DFT results

At the PBEsol+SOC level, rhombohedral FrRuF₆ (R3̄m, rhombohedral) shows a calculated band gap of 1.21 eV.
At the HSE06+D3(BJ) level, triclinic HfZr₂Se₃S₃ (P1, triclinic) shows a calculated band gap of 0.99 eV.
According to r²SCAN0, Ge2SeTe (R3m) (+3% uniaxial strain along [1-100]) has a calculated band gap of 1.07 eV.
At the hybrid DFT (HSE06) level, MgLaNi2P2 (P-3m1) (-0.5% biaxial strain in the (11-20) plane) shows a calculated band gap of 0.00 eV.